Task: estimate the r2SCAN+D4 result for trigonal Nb3SeI7 (space group P3m1, #156).
Answer: V/N 31.8 Å3/atom

Task: estimate the r2SCAN meta-GGA result for rhombohedral Lu3In3SiF22 (space group R-3, #148).
Answer: V/N 15.9 Å3/atom

Q: What does r2SCAN meta-GGA give for RbLuF4 (space group Pnma)?
A: The V/N is 19.2 Å3/atom.

Q: What does r2SCAN meta-GGA give for orthorhombic MgAlGe (space group Pnma, #62) (no spin)?
A: The V/N is 18.4 Å3/atom.

Q: What does r2SCAN meta-GGA give for orthorhombic CaPtRh2O6 (space group Cmcm, #63)?
A: The V/N is 13.1 Å3/atom.

Task: estimate the r2SCAN meta-GGA result for Li3UO4 (space group I4/mmm).
Answer: V/N 10.4 Å3/atom

Q: What does r2SCAN meta-GGA give for KAsH2 (space group C2)?
A: The V/N is 21.2 Å3/atom.

Q: What does r2SCAN meta-GGA give for LaPb (space group Pmmm)?
A: The V/N is 31.8 Å3/atom.

Task: estimate the r2SCAN meta-GGA result for monoclinic BeWO4 (space group P2/c, #13).
Answer: V/N 10.5 Å3/atom

Task: estimate the r2SCAN+rVV10 result for α-RbN3.
Answer: V/N 18.0 Å3/atom

Q: What does r2SCAN meta-GGA give for monoclinic AlSn2TaO8 (space group P2, #3)?
A: The V/N is 11.0 Å3/atom.

Q: What does r2SCAN meta-GGA give for rhombohedral YbSiF6 (space group R-3m, #166)?
A: The V/N is 11.0 Å3/atom.